Computed values

individual platinum atom adsorbed on Si(111) whose outermost atoms are each terminated by one fluorine atom / transition-state theory on r2SCAN+rVV10 (remark: this method missed its lab check on barriers; the adatom is metastable, as it's lower once it enters or rearranges the surface; a lower route may have been missed; it lies within the top layers, so is no ordinary adatom; the saddle lies beneath the surface; an idealized termination) / rate per path of hopping in the easiest direction (25 °C) 1500 s⁻¹ / rate per path of hopping in the easiest direction (100 °C) 110000 s⁻¹ / rate per path of hopping in the easiest direction (250 °C) 1.4e+07 s⁻¹ / rate per path of hopping in the easiest direction (400 °C) 2e+08 s⁻¹
a single Al adatom on monolayer 1T-SnS2 / transition-state theory on r2SCAN+rVV10 (remark: this method missed its lab check on barriers; a lower route may have been missed; may depend on the cell and k-mesh) / rate per path of hopping in the easiest direction (25 °C) 4.8e-13 s⁻¹ / rate per path of hopping in the easiest direction (100 °C) 7.2e-08 s⁻¹ / rate per path of hopping in the easiest direction (250 °C) 0.058 s⁻¹ / rate per path of hopping in the easiest direction (400 °C) 110 s⁻¹
Au monomer on Os(0001) / transition-state theory on r2SCAN+rVV10 (remark: this method missed its lab check on barriers) / rate per path of hopping in the easiest direction (25 °C) 6.7e+09 s⁻¹ / rate per path of hopping in the easiest direction (100 °C) 1.9e+10 s⁻¹
Zr monomer on Al(111) / transition-state theory on RPBE with r2SCAN+rVV10's prefactor (remark: the same calculation in r2SCAN+rVV10 missed its lab check on barriers; only a scale, as the barrier is under 3 kT) / rate per path of hopping in the easiest direction (100 °C) 9.9e+10 s⁻¹ / rate per path of hopping in the easiest direction (250 °C) 2.2e+11 s⁻¹ / rate per path of hopping in the easiest direction (400 °C) 3.4e+11 s⁻¹
isolated Os adatom on the clean (001) surface of tetragonal β-Mo2N-type W2N / transition-state theory on r2SCAN+rVV10 with rev-vdW-DF2's prefactor (remark: this method missed its lab check on barriers; the adatom is metastable, as it's lower once it enters or rearranges the surface; the slab's magnetism may be an artefact; the surface is metastable, as it has a lower form) / rate per path of hopping in the easiest direction (25 °C) 7.8e-13 s⁻¹ / rate per path of hopping in the easiest direction (100 °C) 5.6e-08 s⁻¹ / rate per path of hopping in the easiest direction (250 °C) 0.019 s⁻¹ / rate per path of hopping in the easiest direction (400 °C) 23 s⁻¹
a single Co adatom on Cu(100) with W in a quarter of its top layer / transition-state theory on PBEsol (remark: not checked against measurements; a lower site may have been missed; the adatom is metastable, as it's lower once it enters or rearranges the surface; the adatom is partly embedded, or the surface buckles under it; the added element's arrangement is assumed) / rate per path of hopping in the easiest direction (25 °C) 56 s⁻¹ / rate per path of hopping in the easiest direction (100 °C) 8600 s⁻¹ / rate per path of hopping in the easiest direction (250 °C) 2.6e+06 s⁻¹ / rate per path of hopping in the easiest direction (400 °C) 6.3e+07 s⁻¹
one Al adatom on the Au(111) surface biaxially compressed by 3% / transition-state theory on r2SCAN+rVV10 (remark: not checked against measurements) / rate per path of hopping in the easiest direction (25 °C) 6.8e+10 s⁻¹ / rate per path of hopping in the easiest direction (100 °C) 1.5e+11 s⁻¹
a single P adatom on Ir(111) / transition-state theory on PBEsol with r2SCAN+rVV10's prefactor (remark: the same calculation in r2SCAN+rVV10 missed its lab check on barriers) / rate per path of hopping in the easiest direction (25 °C) 8300 s⁻¹ / rate per path of hopping in the easiest direction (100 °C) 490000 s⁻¹ / rate per path of hopping in the easiest direction (250 °C) 5.2e+07 s⁻¹ / rate per path of hopping in the easiest direction (400 °C) 7e+08 s⁻¹
a single V adatom on Rh(110) / transition-state theory on PBEsol (remark: the same calculation in r2SCAN+rVV10 missed its lab check on barriers; the adatom is metastable, as it's lower once it enters or rearranges the surface; functionals disagree on its spin; only a scale, as the barrier is under 3 kT) / rate per path of hopping in the easiest direction (400 °C) 1.2e+11 s⁻¹
single Pd adatom on monolayer MoTe2 / transition-state theory on r2SCAN+rVV10 (remark: this method missed its lab check on barriers) / rate per path of hopping in the easiest direction (25 °C) 13000 s⁻¹ / rate per path of hopping in the easiest direction (100 °C) 670000 s⁻¹ / rate per path of hopping in the easiest direction (250 °C) 6.2e+07 s⁻¹ / rate per path of hopping in the easiest direction (400 °C) 7.6e+08 s⁻¹
Sb monomer on Ta(100) / transition-state theory on r2SCAN+rVV10 (remark: this method missed its lab check on barriers) / rate per path of hopping in the easiest direction (25 °C) 9.7e-23 s⁻¹ / rate per path of hopping in the easiest direction (100 °C) 8.9e-16 s⁻¹ / rate per path of hopping in the easiest direction (250 °C) 7.8e-08 s⁻¹ / rate per path of hopping in the easiest direction (400 °C) 0.0020 s⁻¹
Os monomer on Ag(111) / transition-state theory on PBEsol with r2SCAN+rVV10's prefactor (remark: the same calculation in r2SCAN+rVV10 missed its lab check on barriers; only a scale, as the barrier is under 3 kT) / rate per path of hopping in the easiest direction (25 °C) 3.4e+11 s⁻¹ / rate per path of hopping in the easiest direction (100 °C) 4.6e+11 s⁻¹ / rate per path of hopping in the easiest direction (250 °C) 6.3e+11 s⁻¹ / rate per path of hopping in the easiest direction (400 °C) 7.5e+11 s⁻¹
a single Nb adatom on bare RuAl(110) / transition-state theory on rev-vdW-DF2 (remark: the same calculation in r2SCAN+rVV10 missed its lab check on barriers) / rate per path of hopping in the easiest direction (25 °C) 3.5e-13 s⁻¹ / rate per path of hopping in the easiest direction (100 °C) 3.7e-08 s⁻¹ / rate per path of hopping in the easiest direction (250 °C) 0.020 s⁻¹ / rate per path of hopping in the easiest direction (400 °C) 31 s⁻¹
Bi monomer on Ru(0001) / transition-state theory on r2SCAN+rVV10 (remark: this method missed its lab check on barriers; only a scale, as the barrier is under 3 kT) / rate per path of hopping in the easiest direction (250 °C) 7.5e+10 s⁻¹ / rate per path of hopping in the easiest direction (400 °C) 1.4e+11 s⁻¹
single Ga atom adsorbed on clean InP(110) / transition-state theory on HSE06//r2SCAN+rVV10 with r2SCAN+rVV10's prefactor (remark: the same calculation in r2SCAN+rVV10 missed its lab check on barriers) / rate per path of hopping in the easiest direction (25 °C) 1.7e+10 s⁻¹ / rate per path of hopping in the easiest direction (100 °C) 4.3e+10 s⁻¹